PET-OMat-S (machine-learned potential) predicts that TiLi2Na2O4 (C2/m, #12) has a bulk modulus of 75 GPa.
MACE-MPA-0 (machine-learned potential) gives NaMg2GaO4 (I-42m) a bulk modulus of 92 GPa.
PBEsol predicts that GaCd2AgS4 (I-42m, #121) has a bulk modulus of 66 GPa.
PBEsol predicts that Al2GaPt (Cmcm, #63) has a bulk modulus of 121 GPa.
PET-OMat-S (machine-learned potential) predicts that Al3Ga2InSb6 (P3m1, #156) has a bulk modulus of 43 GPa.
PBEsol+D3 gives Cs3SeO4H (P-43m) a bulk modulus of 26 GPa.
MACE-MPA-0 (machine-learned potential) predicts that Ag2HgGeTe4 (I-42m) has a bulk modulus of 34 GPa.
PBEsol gives ZnSrSb (P6_3/mmc, #194) a bulk modulus of 44 GPa.
PBEsol gives Rb2ZnSiTe4 (I-42m) a bulk modulus of 20 GPa.
PBEsol gives ordered GaP0.8As0.2 (R3m, #160) a bulk modulus of 82 GPa.
PBEsol gives In7As3Sb4 (R3m, #160) a bulk modulus of 47 GPa.
PBEsol gives ScZn2LiO4 (I-42m, #121) a bulk modulus of 107 GPa.
GFN1-xTB (tight binding) gives HgCu2Br3I (P1, #1) a bulk modulus of 18 GPa.
PBEsol gives ZrCrCN (R3m, #160) (remark: not the ground state) a bulk modulus of 233 GPa.
MACE-MPA-0 (machine-learned potential) predicts that Zr3SiS (Cmcm, #63) has a bulk modulus of 137 GPa.
PBEsol predicts that TiBaF6 (Fm-3m, #225) has a bulk modulus of 45 GPa.
PBEsol gives Sr2OBrI (C2/m, #12) a bulk modulus of 20 GPa.
PBEsol gives Cu3CdRh2 (Cmmm, #65) a bulk modulus of 179 GPa.
LDA gives InAl2AsBi2 (P3m1, #156) a bulk modulus of 49 GPa.
SevenNet-0 (machine-learned potential) predicts that Ca2SiF8 (C2/m, #12) has a bulk modulus of 60 GPa.
PBEsol predicts that Ag2Pt4Mg2B (I4/mmm, #139) has a bulk modulus of 166 GPa.
PBEsol gives thortveitite-type V2Cd2O7 a bulk modulus of 93 GPa.
PBEsol gives Zn3SSeTe (Cm) a bulk modulus of 63 GPa.
PBEsol predicts that Hg4MgSe3Te2 (R3m, #160) has a bulk modulus of 45 GPa.
PBEsol gives MoAs2 (Cmc2_1, #36) a bulk modulus of 158 GPa.
Stillinger-Weber (force field) gives Zn2CdSe2Te (Cmc2_1, #36) a bulk modulus of 62 GPa.
PBEsol predicts that W2VTiN4 (Amm2, #38) has a bulk modulus of 369 GPa.
PBEsol predicts that NiZrAs (P6_3/mmc, #194) has a bulk modulus of 166 GPa.
PET-OMAD-S (machine-learned potential) predicts that Mo2CaSrO8 (I-4, #82) has a bulk modulus of 75 GPa.
PET-MAD-S 1.6 (machine-learned potential) gives Cd2ZnGe3As6 (C2, #5) a bulk modulus of 62 GPa.
MACE-MPA-0 (machine-learned potential) gives Al8NiSc2 (P4/mmm, #123) a bulk modulus of 102 GPa.
PET-MAD-S 1.6 (machine-learned potential) predicts that Rb2MgI4 (I4/mmm) has a bulk modulus of 13 GPa.